{"compound": "MnHfO3", "space_group": "R3c", "method": "PBE", "calculated bandgap energy [eV]": 2.2}